formula; case; functional; remark; result
0.25 ML O(hcp)/Ru(0001) in the (2×2) phase; "tricarbonyl(trimethylenemethane)ruthenium adsorbed on a full inhibitor layer of aniline (bound by aniline → C6H6N* + ½ H2; 4.0 per nm²), less one molecule per cell,, cell footprint 1.76 nm²"; rev-vdW-DF2//r2SCAN+rVV10; not checked against measurements; non-dissociative adsorption energy (negative if bound) -0.82 eV
methylated amorphous SiO2 (a model of SiOCH), with 2.8 Si-CH3 and 1.4 OH per nm²; "reaction O-H* + Al(iBu)3 → O-Al(iBu)2* + isobutane (Al(iBu)3 = triisobutylaluminium) at a full inhibitor layer of (dimethylamino)trimethylsilane (bound by SiMe3(NMe2) + H* → SiC3H9* + C2H7N; 0.7 per nm²), 1.45 nm² cell, gas at 10 Pa"; transition-state theory on HSE06-D3(BJ)//r2SCAN+rVV10; "not checked against measurements; one patch of a glass that a learned potential made; the slab may have a lower form; with estimated vibrations"; "log₁₀ of the net reaction rate per surface site (s⁻¹) at 150 °C, side reactions ignored -11.1; log₁₀ of the net reaction rate per surface site (s⁻¹) at 250 °C, side reactions ignored -9.7; log₁₀ of the net reaction rate per surface site (s⁻¹) at 350 °C, side reactions ignored -8.8"
amorphous HfO₂ film surface with an areal OH density of 6.7/nm²; "reaction [C6H6N]* + Hf(OiPr)4 → OiPr* + [C6H6N]Hf(OiPr)3 (Hf(OiPr)4 = tetraisopropoxohafnium) at a full inhibitor layer of aniline (bound by aniline + OH* → C6H6N* + H2O; 4.2 per nm²), less one molecule per cell,, in-plane cell area 1.19 nm², pressure of the gas 10 Pa"; transition-state theory on optB88-vdW//r2SCAN+rVV10; "not checked against measurements; from a constrained structure, not a true saddle; in the adsorbed product the ligand only bridges to the surface; one patch of a glass that a learned potential made; with estimated vibrations"; log10 of the rate constant of the reverse reaction in s⁻¹ at 250 °C 9.6
TiN(111), with a full layer of O in the places of the next N, and H on one O in three; "reaction Ru(C6H6)(chd) → C12H13Ru* + H* (by C-H scission; Ru(C6H6)(chd) = (benzene)(1,3-cyclohexadiene)ruthenium), 0.93 nm² cell"; r2SCAN+rVV10; other bonds change too; "r(H–O) for the bond formed, product structure 0.97 Å; r(C–O) for the bond formed, product structure 1.38 Å"
bare (110) face of tungsten; "reaction HfCl4 → HfCl3* + Cl* at a full inhibitor layer of diethyl disulfide (bound by Et2S2 → 2 C2H5S*; 2.7 per nm²), in-plane cell area 1.48 nm², pressure of the gas 10 Pa"; transition-state theory on r2SCAN+rVV10; "not checked against measurements; from a constrained structure, not a true saddle; the inhibitors move aside, over an unknown barrier; the top may be a constrained point on the way into the layer; with estimated vibrations"; log10 A (s⁻¹), reaction from the adsorbed state, 250 °C 11.6
bare Cu(111); "tricarbonyl(trimethylenemethane)ruthenium adsorbed on a full inhibitor layer of isopropanol (bound by iPrOH → C3H7O* + ½ H2; 3.4 per nm²), less one molecule per cell,, 1.48 nm² cell, gas at 10 Pa"; transition-state theory on rev-vdW-DF2//r2SCAN+rVV10; "not checked against measurements; it binds more strongly between the inhibitors; rates may be too high at low temperature; the inhibitors move aside, over an unknown barrier; with estimated vibrations"; log10 of the equilibrium fractional coverage of the molecular (non-dissociated) precursor state at 250 °C, ignoring its reactions -15.5
disordered RuO₂ layer on Ru(0001), with 3.8 OH per nm² (a model of ruthenium's native oxide); "reaction C4H9S* + H2 → BuSH + H* at a full inhibitor layer of butanethiol (bound by BuSH + OH* → C4H9S* + H2O; 3.8 per nm²), cell footprint 1.57 nm²"; rev-vdW-DF2//r2SCAN+rVV10; "r2SCAN+rVV10 missed its lab check on layers' densities and losses; a structure isn't fully relaxed; its electronic state is in doubt; one patch of a glass that a learned potential made; other bonds change too"; "energy of the adsorbed products relative to the separated reactants -0.12 eV; product desorption energy 1.79 eV"
Ge(100) (2×1) reconstructed surface with every dimer atom capped by one H; reaction AsH3 → AsH2* + H*, cell footprint 1.28 nm²; optB88-vdW//r2SCAN+rVV10; r2SCAN+rVV10 missed its lab check on barriers; "activation barrier from the adsorbed state 1.87 eV; E_TS − E(separated reactants) 1.61 eV"